When a (0 0 1)-oriented rock-salt lead telluride surface (space group Fm-3m) (13.1 Å film) is calculated with DFT-PBE, the electron affinity is 3.53 eV. Measurements on PbTe (Fm-3m) find an electron affinity of 4.7 eV.